At the RPBE ΔSCF on r²SCAN+rVV10 geometries level, a surface Rh atom (bonded to 9 Rh, and to C and Si of the adsorbate; 0.3 Å above the adsorbate-free surface's top heavy atom) beside reacted SiMe3Cl (split into C2H6Si (on Rh), CH3 (on Rh) and Cl (on Rh)) on Rh(111) (clean surface) (surface coverage 1.01 nm⁻²) (remark: its lab check passed, but had no case like this; other products may be lower) shows a Rh 3d5/2 binding energy (referenced to the Fermi level, calibrated to one measured line) of 307.26 eV and a XPS chemical shift of Rh 3d5/2 from the substrate component of 0.04 eV.